Calculated properties

WC run on NbSi (niobium silicide) [P213, no. 198] finished: density of states within about 0.2 eV of the Fermi energy = 0.510 states/eV per atom
r²SCAN+rVV10 run on RuPdAs (ruthenium palladium arsenide) [F-43m, no. 216] finished: theoretical band gap E_g = 0.00 eV
r²SCAN run on NaHSe [P21/m] finished: volume per atom = 19.2 Å^3/atom
GGA-PBEsol run on β-Ga2O3 [C2/m, no. 12], under biaxial strain of -1.5% in the (010) plane finished: E(ε) − E(0) = 5.527 meV/atom, direction-averaged in-plane stress σ_ip (positive for tension) = -5.321 GPa